DFT results

TaCl₅ adsorbed on H-terminated Si(110), with one H on each top Si atom, coverage 0.80 per nm², intact by r2SCAN+rVV10 => min. d(Ta–H), adsorbate Ta to surface H 2.49 angstrom, largest-magnitude change in Ta-Cl bond length on adsorption (signed) 0.042 angstrom
amorphous In-Ga-Zn-O (In:Ga:Zn = 1:3:2), O atom (of a hydroxyl; neighbours Ga at 1.84 Å (which has 4 O), In at 2.17 Å (6 O); H at 0.997 Å; 1.0 Å from the defect) at interstitial H (charge +1; as a hydroxyl; nearest metals Zn at 2.4 Å, Ga at 2.4 Å, In at 2.7 Å, Zn at 3.1 Å and In at 3.1 Å) by LAK on r2SCAN geometries (remark: such values missed their lab check; a learned potential made the glass; the sign means little, as η is near 1) => electric quadrupole coupling constant C_Q of the O-17 nucleus -4.59 MHz, electric-field-gradient (EFG) asymmetry η 0.75
Rh(CH₂CHCH₂)₂ + O → Rh(CH₂CHCH₂)(CH₂CHCH) + OH reaction with all species adsorbed on Rh(111) by harmonic transition-state theory on optB88-vdW//rev-vdW-DF2 (remark: the same calculation in rev-vdW-DF2 missed its lab check on barriers) => common logarithm of the rate constant of the forward reaction in s⁻¹ per site, at 200 °C and unit coverages -1.8, common logarithm of the rate constant of the forward reaction in s⁻¹ per site, at 300 °C and unit coverages 0.8, common logarithm of the rate constant of the forward reaction in s⁻¹ per site, at 400 °C and unit coverages 2.6, log10 of the reverse rate constant in s⁻¹ at 300 °C, per site at unit coverages -0.6
2L MoSi₂N₄ (parallel, AbBcBbA BcCaCcB), sites lettered from the bottom, anions in capitals, doped by two symmetric gates, carriers at 300 K, atoms held fixed, steps are vacuum above minus below, each extrapolated to the plane midway between the outermost atoms by rev-vdW-DF2 with spin-orbit coupling (remark: the same calculation in r2SCAN+rVV10 missed its lab check) => potential jump when doped with 3×10¹³ e⁻/cm² 18.9 mV
In-doped wurtzite Al₀.₆₇Sc₀.₃₃N with In on 2.08% of cation sites, stress-free, one quasi-random Al31Sc16InN48 cell by hybrid DFT (HSE06) => open-circuit longitudinal sound velocity along the c axis 8.68 km s⁻¹
gas-phase dissociative ionization e⁻ + AlH2(nBu) → AlH(nBu) + H⁺ + 2 e⁻ by r2SCAN-D4//ωB97X-D3(BJ) (remark: not checked against measurements) => minimum energy thermochemically required for the reaction at 0 K 17.04 eV
an isolated pair of neutral Hf and Au atoms, lowest electronic state found, relative to the separate atoms by scalar-relativistic Hartree-Fock (remark: not checked against measurements; lacks spin-orbit coupling, which matters here) => potential energy of interaction with the atoms 1.1 Å apart 186.1 eV, potential energy of interaction with the atoms 1.2 Å apart 117.6 eV, potential energy of interaction with the atoms 1.3 Å apart 75.37 eV, potential energy of interaction with the atoms 1.4 Å apart 48.74 eV, potential energy of interaction with the atoms 1.5 Å apart 31.65 eV, potential energy of interaction with the atoms 1.6 Å apart 20.64 eV
bare amorphous InGaZnO4, Si atom (bonded to 4 O, and to O of the surface) of intact adsorbed Si(OEt)4, coverage 0.86 per nm² by PBEsol ΔSCF on r2SCAN+rVV10 geometries (remark: its lab check passed, but had no case like this; one small patch, and a learned potential made the glass; at best metastable, as a reacted form is lower) => Si 2p3/2 binding energy (referenced to the vacuum level of the adsorbate-free surface, calibrated to one measured line) 107.93 eV
shorted capacitor of wurtzite Al0.67Sc0.33N (0001) on Ti-ended TiN(111) and under Ru(0001), 8 cation planes thick, ordered alloy with zigzag chains of the rarer cation, rock-salt TiN and hcp Ru strained to fit the film, abrupt single-domain model, polarized toward the top interface, at the interface that the polarization points toward by r2SCAN+rVV10 (remark: not checked against measurements; the bottom electrode is strained by up to 5.6%) => number of contacts from film Sc to electrode Ru, normalized by interface area 18.1 per nm², d_min(Sc_film–Ru_electrode) 2.58 angstrom, average Sc(film)–Ru(electrode) contact distance 3.41 angstrom, number of contacts from film Al to electrode Ru, normalized by interface area 21.7 per nm², d_min(Al_film–Ru_electrode) 2.71 angstrom, average Al(film)–Ru(electrode) contact distance 2.85 angstrom
[Ga(C₂H₄N₄)(OH)(H₂O)₄]²⁺ complex in water, octahedral, singlet, ligand bound by 1 ring N, protonated at ring N; ligand, in any protonation state: 3-amino-1,2,4-triazole by B3LYP-D4/C-PCM with no outer waters => O–H bond length for the most positively charged H 0.973 angstrom, ZPE 504.4 kJ mol⁻¹, coordination number of Ga 6
HfO₂ (amorphous, 6.7 surface OH per nm²), O atom (bonded to Mo, and to Hf of the surface) of intact adsorbed MoO2Cl2, coverage 0.84 per nm² by HSE06 ΔSCF on r2SCAN+rVV10 geometries (remark: not checked against measurements; one small patch, and a learned potential made the glass) => O 1s CLS vs. Mo-bonded O in gas-phase MoO₂Cl₂ -2.84 eV
the gas-phase reaction ZnMe(OiPr) → Zn(OiPr) + Me by ωB97M-V//PBE0-D3(BJ) (remark: this method missed its lab check) => bond dissociation enthalpy at 298 K 318.8 kJ mol⁻¹, Gibbs free energy of reaction at 298 K and 1 bar 275 kJ mol⁻¹, Gibbs free energy of reaction at 500 K and 1 bar 244 kJ mol⁻¹, Gibbs free energy of reaction at 700 K and 1 bar 213 kJ mol⁻¹
Ta (Im-3m), free-standing 0.67 nm thick (111) film, 7 atomic layers, 300 K, current along [10-1] by DFT (r2SCAN) (remark: not checked against measurements; magnetic here, unlike the bulk, perhaps spuriously; functionals differ widely on its moments) => ballistic electrical conductance per unit transverse length 3.99 G₀/nm, ballistic conductance per unit cross-sectional area 0.462 ×10¹⁵ S/m², ballistic conductance per unit area relative to bulk 0.272, electrical conductivity normalized to the bulk value for the same constant relaxation time 0.160, percentage of ballistic conductance carried by majority-spin electrons 51 %
clean W(110), reaction MoOCl4 → MoOCl3* + Cl* at a full inhibitor layer of butylphosphonic acid (bound by BuPO3H2 → PC4H10O3* + ½ H2; 5.4 per nm²), 1.48 nm² cell by r2SCAN+rVV10 (remark: not checked against measurements; the inhibitors move aside, over an unknown barrier; the top may be a constrained point on the way into the layer) => transition-state energy relative to the separated reactants -1.12 eV
H-covered Si(001)-2×1, reaction SnCl4(g) + H* → SnCl3* + HCl(g) (exchange with a surface group; the two bonds swap partners) at a surface Ge atom next to Si, 2.36 nm² cell by RPBE//r2SCAN+rVV10 (remark: not checked against measurements) => precursor-state adsorption energy before reaction (negative = bound) 0.40 eV, reaction energy from separated reactants to separated products 0.00 eV, energy of the adsorbed products relative to the separated reactants, before desorption 0.10 eV, ΔE_des of the gaseous product -0.10 eV
the reaction CH2C(CH2)O* → CH2C(CH)O* + H* on Cu(111) by harmonic transition-state theory on r2SCAN+rVV10//rev-vdW-DF2 (remark: the same calculation in rev-vdW-DF2 missed its lab check on barriers) => log₁₀ of the forward rate constant kf (s⁻¹) at 200 °C -2.6, log₁₀ of the forward rate constant kf (s⁻¹) at 300 °C 0.1, log₁₀ of the forward rate constant kf (s⁻¹) at 400 °C 2.0, log10 of the reverse rate constant in s⁻¹ at 300 °C, per site at unit coverages 7.5
zirconium nitride ZrN (Fm3̄m, no. 225), randomly distributed Zr vacancies, 12.0 per 100 lattice sites, or 24% of the Zr sites by r2SCAN on PBEsol geometries => density of states at the Fermi level 0.081 states/(eV atom)
H adsorbed on Ru(101̄0), 1.4 H atoms/nm², most stable site by BEEF-vdW on rescaled rev-vdW-DF2 geometries (remark: the same calculation in rev-vdW-DF2 missed its lab check on pure metals) => adsorption energy of H relative to ½ H₂(g) (negative = exothermic) -0.38 eV
amorphous Ga₂O₃ (a-Ga₂O₃), 72 Ga atoms, defect-free, quenched sample 3 by DFT (r2SCAN) (remark: not checked against measurements; a learned potential made the glass) => mean Ga 1s core-level binding-energy shift in the initial-state approximation for the 29 sites bonded to 4 O, with respect to the mean of all Ga sites 0.05 eV, mean Ga 1s core-level binding-energy shift in the initial-state approximation for the 40 sites bonded to 5 O, with respect to the mean of all Ga sites -0.03 eV, mean Ga 1s core-level binding-energy shift in the initial-state approximation for the 3 sites bonded to 6 O, with respect to the mean of all Ga sites -0.15 eV
aluminum nitride AlN (P6₃mc, no. 186), ordered alloy with arsenic at a site fraction x = 1/8 on the nitrogen sublattice, wurtzite structure, neutral Al8N7As cell of symmetry P3m1, in shear on (10-10) along [-12-10], other stresses relaxed by DFT (PBEsol) => τ_true(γ = 19.2%) 10.8 GPa, τ_true(γ = 21%) 10.9 GPa, τ_true(γ = 24.5%) 11.3 GPa, τ_true(γ = 26.2%) 11.4 GPa, τ_true(γ = 27.1%) 11.3 GPa, τ_true(γ = 28%) -13.1 GPa
amorphous In-Ga-Zn-O (In:Ga:Zn = 3:1:2), In atom (bonded to 5 O; to 6 O without the defect; 2.58 Å from the defect) at an O vacancy (charge +2; the missing O was bonded to 1 In and 2 Zn; nearest metals Zn at 2.2 Å, In at 2.6 Å, Zn at 2.9 Å, Zn at 3.2 Å and In at 3.2 Å) by DFT (r2SCAN) (remark: such values missed their lab check, which had only other elements; a learned potential made the glass; the sign means little, as η is near 1) => ¹¹⁵In quadrupolar coupling constant C_Q 245 MHz, electric-field-gradient (EFG) asymmetry η 0.93
Mo((CH3)3CNH)(NH) adsorbed on Mo/N-terminated β-Mo2N(001) by rev-vdW-DF2 => total net Bader charge summed over the adsorbate atoms -0.57 e, work function change upon adsorption at one adsorbate per 1.08 nm² -0.88 eV, highest harmonic vibrational frequency of the adsorbate 3419 cm^-1
amorphous SiO2 with 4.1 OH per nm², reaction O-H* + SiPh(OMe)3 → O-Si(OMe)3* + C6H6 (first ligand exchange), 1.45 nm² cell by r2SCAN+rVV10 (remark: one patch of a glass that a learned potential made) => change in activation energy on including ZPE, with the adsorbed state as the initial state -0.06 eV, ZPE(TS) − ZPE(separated reactants) -0.05 eV, ZPE correction to the adsorption energy of the unreacted adsorbed state 0.01 eV, zero-point energy correction to the reaction energy from the separated reactants to the separated products 0.04 eV
near-interface Si dangling bond (three Si–C back bonds) in SiO₂/4H-SiC(11̄00) after H addition, 0.4 Å into the 4H-SiC from interface 2 by hybrid DFT (HSE06) (remark: one site in one model; shallow levels aren't counted; a lower structure may be missing; the defect moves or rebonds away from this site) => favored charge state with the Fermi energy at the 4H-SiC VBM 1 e, lowest-formation-energy charge state at the 4H-SiC conduction band minimum 0.00 e